Calculated properties

With HSE06, we obtain for V_O + 2 F near the a-SiO₂/a-InGaZnO₄ interface (1.3 Å into the a-InGaZnO₄ from interface 1) (remark: one site in one model) a net spin moment (charge state 0) of 0.00 μB.